formula & space group & system & method & remark & result \\
\hline
ThCr2Si2-type GdIr2Si2 & - & arsenic substituting for silicon, substitution level 1/10 & DFT-PBEsol & not the ground state & ΔE_sub 1.05 eV \\
monoclinic BaMg9Al3 & C2/m & silver substituting for magnesium (10-fold site), substitution level 1/36 & DFT-PBEsol & doubtful & density of states within about 0.4 eV of the Fermi energy 0.420 states/eV per atom \\
cubic manganese aluminum & Pm-3m & silver substituting for aluminum, substitution level 1/16 & BEEF-vdW & - & density of states within about 0.4 eV of the Fermi energy 0.893 states/eV per atom; degree of spin polarisation around EF -30.15 %; net spin magnetization integrated over the cell 43.73 μ_B; maximum atom-resolved spin moment 2.869 μ_B \\
(10-10)-oriented rhombohedral lithium hexafluoroantimonate surface & R-3 & 4.5 Å slab & DFT-PBEsol & - & theoretical min. direct gap 1.276 eV \\
(11-20)-oriented rhombohedral Co2Ag2Cu surface & R3m & 6.6 Å slab & DFT-PBEsol & - & density of states within about 0.2 eV of the Fermi energy 0.966 states/eV per atom; degree of spin polarisation around EF -64.09 %; maximum atom-resolved spin moment 1.851 μ_B \\
rhombohedral YCo2Zn & R3m & neutral zinc vacancy, 32-atom cell, chemical potentials of the pure elements & DFT-PBEsol & - & E_f 1.38 eV \\
rhombohedral Sn3Ge4 & R-3m & aluminum substituting for germanium (site 2 of 4), substitution level 1/24 & DFT-r2SCAN & - & ΔE_sub 0.42 eV \\
trigonal Pd2Au7 & P-31m & - & DFT (LDA) & - & density of states within about 0.4 eV of the Fermi energy 0.402 states/eV per atom \\
SrInN & - & (100) film, about 10 Å thick (on the ordered crystal's own axes), with Tl for the outermost In & MS0 & - & theoretical E_gap 0.00 eV \\
(100)-oriented orthorhombic Au5Ag2Al surface & Pbam & 14.0 Å slab & DFT-HSE06 & doubtful & density of states within about 0.2 eV of the Fermi energy 0.198 states/eV per atom \\
(100)-oriented orthorhombic LiFeO3 surface & Pnna & 9.5 Å slab & PBEsol+DMFT & not the ground state & maximum dynamically screened moment of a d shell in the paramagnetic state 2.829 μ_B; largest instantaneous d-shell magnetic moment 3.095 μ_B \\
hexagonal SrZn5 & P6/mmm & potassium substituting for strontium, substitution level 1/6 & DFT-r2SCAN & - & lattice parameter along the a axis 5.490 Å; lattice constant c 4.200 Å; ⟨dNN⟩ (dopant site, 18-fold coordination) 3.386 Å; relative change in volume per atom 0.413 % \\